DFT results

[PBE] TaCoB2 (Pnma): maximum atom-resolved spin moment = 0.000 μ_B